Simulation summary

formula, symmetry, system, method, remark, result
SnPd4, "Fdd2, orthorhombic", -, SG4, -, DOS within ~0.4 eV of E_F 0.663 states/eV per atom
La6RuTe5, C2/m, -, SCAN+rVV10, -, DOS within ~0.4 eV of E_F 0.666 states/eV per atom
AlInMg6, "P4/mmm, tetragonal", "neutral missing Mg atom (next to 4 Al and 8 Mg), 32-atom simulation cell", r2SCAN, -, DOS within ~0.4 eV of E_F 0.402 states/eV per atom
Rh4YSi2, "P4_2/mnm, tetragonal", "neutral Rh-on-Si antisite defect, 28-atom simulation cell", PBEsol, -, DOS within ~0.4 eV of E_F 0.696 states/eV per atom
Rh6In3B2Sn2, "P-62m, hexagonal", "neutral In-on-Sn antisite defect, 26-atom simulation cell", MS-B86bl, -, DOS within ~0.4 eV of E_F 0.384 states/eV per atom
D024 Pt3Ti, -, "Si atom occupying a Pt lattice site (site 2 of 2), site fraction 1/24", rev-vdW-DF2, -, DOS within ~0.4 eV of E_F 0.640 states/eV per atom
CrMo3Hf2, "R-3m, rhombohedral", "Fe atom occupying a Cr lattice site, site fraction 1/4", LDA, -, DOS within ~0.4 eV of E_F 0.736 states/eV per atom; net spin magnetic moment per cell 0.005 Bohr magnetons; largest atomic spin magnetic moment 0.006 Bohr magnetons
MnCaBa2O6, "Fm-3m, cubic", "Ru atom occupying a Mn lattice site, site fraction 1/4", PBEsol, -, DOS within ~0.4 eV of E_F 0.564 states/eV per atom; spin polarization near E_F 51.55 %; net spin magnetic moment per cell 4.976 Bohr magnetons; largest atomic spin magnetic moment 1.440 Bohr magnetons
Cu2Ti, "Fd-3m, cubic", "Mg atom occupying a Ti lattice site, site fraction 1/8", HSE06, -, DOS within ~0.4 eV of E_F 0.428 states/eV per atom; spin polarization near E_F -10.71 %; net spin magnetic moment per cell 15.41 Bohr magnetons; largest atomic spin magnetic moment 1.670 Bohr magnetons
Sr3Cu2Fe2As4, P-3m1, "neutral Fe-on-Cu antisite, 33-atom cell", HSE06, "doubtful: the cells may be in different spin or electronic states, so their differences needn't come from the stated change", DOS within ~0.4 eV of E_F 0.144 states/eV per atom; spin polarization near E_F -50.07 %; net spin magnetic moment per cell 26.77 Bohr magnetons
Nb3Te4, "P6_3/m, hexagonal", "Mg atom occupying a Nb lattice site, site fraction 1/18", TM, -, DOS within ~0.4 eV of E_F 0.434 states/eV per atom
HgNaRb2F6, "I4/m, tetragonal", "Cs atom occupying a Rb lattice site, x_Cs = 10%", HISS, "doubtful: the average over energy may be far from the value at the Fermi level itself, and can even change the other way", DOS within ~0.4 eV of E_F 0.228 states/eV per atom
Zn2Pd8As, "Immm, orthorhombic", -, HSE06, -, DOS within ~0.4 eV of E_F 0.259 states/eV per atom
Ni5Co6Ir, "Cmmm, orthorhombic", "neutral missing Ni atom (site 3 of 3), 36-atom simulation cell", LDA, -, DOS within ~0.4 eV of E_F 1.385 states/eV per atom; spin polarization near E_F -48.20 %; net spin magnetic moment per cell 40.3 Bohr magnetons; largest atomic spin magnetic moment 1.640 Bohr magnetons
Ca2Cu2AsSb, P-6m2, -, MS0, "doubtful: the average over energy may be far from the value at the Fermi level itself, and can even change the other way", DOS within ~0.4 eV of E_F 0.227 states/eV per atom
AlMnSi, "P4/nmm, tetragonal", "Ga atom occupying an Al lattice site, site fraction 1/8", r2SCAN, -, DOS within ~0.4 eV of E_F 0.323 states/eV per atom; spin polarization near E_F 17.99 %; net spin magnetic moment per cell 16.96 Bohr magnetons; largest atomic spin magnetic moment 2.280 Bohr magnetons